Compound  Space group  Method  Calculated Eg (direct) [eV]
ordered Hf0.75Zr0.25S2  No. 115  GW (G0W0@PBE)  1.264